Crystal & Space group & Functional & Total magnetic moment per atom [Bohr magnetons per atom] \\
\hline
LuNi$_{2}$RhB$_{2}$ & Imma & DFT-r2SCAN & 0.00 \\
PbAs2S12 & P1 & DFT-PBE & 0.00 \\
ThCo$_{2}$Si$_{2}$ & I4/mmm & DFT-r2SCAN & 0.30 \\
TaSI3 & P2/c & r²SCAN+rVV10 & 0.00 \\
SrCoO2 & I-42d & DFT-r2SCAN & 0.00 \\
Lu2AsS & I41/amd & DFT-r2SCAN & 0.00 \\
Mn$_{3}$VF$_{8}$ & P$\bar{3}$1m & r²SCAN+U & 0.72 \\
Li$_{2}$Ni$_{3}$PdGe$_{2}$ & R3m & DFT-r2SCAN & 0.00 \\
Rb2RuBr4F2 & I4/mmm & r²SCAN+rVV10 & 0.00 \\
CsLiMoO4 & F-43m & r²SCANh & 0.00 \\
KTlRuCl$_{4}$ & I4mm & r²SCAN+rVV10 & 0.00 \\
K2Ni2CoF9 & Cmmm & r²SCAN+U & 0.00 \\